{"compound": "CH8N4O4Te", "space_group": "P-1, no. 2", "system": "+1% equibiaxial strain in (100)", "method": "HSE06+D3(BJ)", "CBM effective mass [m_0]": 0.96}
{"compound": "Ag2CuAl6", "space_group": "Immm, no. 71", "method": "DFT (LDA)", "electronic density of states near the Fermi level (within about 0.2 eV) [states/eV per atom]": 0.299}
{"compound": "TaNb10", "space_group": "C2/m", "system": "+1% biaxial strain in the (001) plane", "method": "DFT-r2SCAN", "theoretical Eg [eV]": 0.00}
{"compound": "TaCr2InB4", "space_group": "Pmmm", "method": "r²SCAN+rVV10", "heat of formation [eV per atom]": -0.33}
{"compound": "GaAl5P4N2", "space_group": "Cm", "method": "PET-OMAD-S+D3(BJ) (machine-learned potential)", "remark": "without LO-TO splitting", "highest Γ-point phonon frequency [1/cm]": 675}
{"compound": "Eu2YAl6Ge6", "space_group": "P-31m, no. 162", "method": "PET-OMat-S (machine-learned potential)", "heat of formation [eV per atom]": -0.44}
{"compound": "CrRh4CuAl2", "space_group": "P4/mmm, no. 123", "method": "DFT (LDA)", "atomic volume [A^3/atom]": 12.7}
{"compound": "GeGaBiSe", "space_group": "P3m1, no. 156", "method": "BEEF-vdW", "Hill-averaged shear modulus GH [GPa]": 12.59, "Hill-averaged Young's modulus [GPa]": 31.64, "elastic stiffness c11 [GPa]": 65.14, "elastic stiffness c12 [GPa]": 17.69, "elastic stiffness c13 [GPa]": 12.76}
{"compound": "body-centered cubic Nb", "method": "TM", "power reflection coefficient at 589 nm [%]": 54.74, "refractive index at 589 nm": 3.167, "extinction coefficient κ (λ = 589 nm)": 3.260, "refractive index at 193 nm": 0.737, "extinction coefficient κ (λ = 193 nm)": 2.811, "lab value": "refractive index 2.89 (at 506 nm)"}
{"compound": "Rb2CdTiO4", "space_group": "I-4", "method": "DFT-PBEsol", "Hill-averaged shear modulus GH [GPa]": 13.22, "Hill-averaged Young's modulus [GPa]": 36.10, "elastic stiffness c11 [GPa]": 98.10, "elastic stiffness c12 [GPa]": 32.55, "elastic stiffness c13 [GPa]": 43.60}
{"compound": "AlTaNi2", "space_group": "P4/mmm, no. 123", "method": "MS2", "remark": "doubtful: it includes the strain energy of another functional's geometry", "heat of formation [eV per atom]": -0.41}
{"compound": "B11 TiAu", "system": "+3% equibiaxial strain in (110)", "method": "DFT-PBEsol", "electronic density of states near the Fermi level (within about 0.2 eV) [states/eV per atom]": 0.538, "average Fermi velocity [10⁵ m/s]": 4.005, "elastic strain energy [meV atom⁻¹]": 26.32, "mean biaxial stress (tension positive) [GPa]": 8.129}